DFT results

HfSc3C3 in #221 | r2SCAN+rVV10 (remark: the magnetic order is undecided) | largest atomic moment: 0.02 μB | magnetisation: 0.04 T | size of the spin polarisation at Fermi level: 26 %
LiGaO2 in Pnma | r2SCAN+rVV10 | density: 4.36 g/cm³ | energy above competing phases: 58 meV/atom | cohesive energy: 4.78 eV/atom; vs measured: LiGaO2 (orthorhombic, point group mm2, Pna21): density 4.187 g/cm³ (single crystal)
Al16Zn8Li16Se37S2 in #1, neutral V_{Zn} | r2SCAN meta-GGA | change of the net moment by a vacancy: 0.00 μB
Hf6Cs2P3Te6 in #162 | r2SCAN+rVV10 | bulk modulus: 49 GPa
Bi2SeS2 in #11 | r2SCAN+D4 | volume: 29.2 Å³/atom
OsRu in #51, dilute Cu solute | r2SCAN meta-GGA | heat of solution of Cu: 1.08 eV | heat of solution of Cu at saturation: 1.08 eV | change of volume by one atom of Cu: -1.4 Å³ | excess of the heat at saturation over that from the element: 0.00 eV
Al2MgCaLi2N4 in #4 | r2SCAN meta-GGA | volume: 10.7 Å³/atom
Rh3Ni3SrAs4 in #187 | DFT-LDA | net moment: 0.00 μB/atom